We ran HSE06 hybrid DFT on Ta incorporated on the Zr sublattice (TaZr) in Zn2Ir4ZrHf (space group P4/mmm, no. 123) (1 in 4) and found that its substitutional energy is 0.8 eV.
When B incorporated on the C sublattice (BC) (next to 6 Nb) in Al2WNb3C2 (space group P3m1, no. 156) (1 in 8) is calculated with DFT (PBEsol), the substitutional energy is 0.4 eV.